DFT results

formula; space group; method; crystal density [g/cm^3]; energy above the lowest-energy combination of other phases [meV atom⁻¹]; cohesive energy of the solid [eV per atom]; DOS at E_F [per eV per atom]
indium tantalum nitride InTaN; Ima2; r²SCAN; 10.85; 82; 5.87; 0.19